{"formula": "elementary step cyclo[C(C(CH₂)₂)CCHC(CH₃)CHCH]* + O* -> cyclo[C(C(CH)(CH₂))CCHC(CH₃)CHCH]* + OH* on the Ru(101̄5) surface", "xc": "rev-vdW-DF2", "length of the breaking C-H bond in the transition state [Å]": 1.39, "forming H-O bond distance at the TS [Å]": 1.25, "rigid-slab imaginary frequency at the first-order saddle point, given as a positive number [1/cm]": 1543, "net Bader charge on the adsorbate in the activated complex [e]": -1.78, "ZPE correction to E_a,fwd [eV]": -0.16}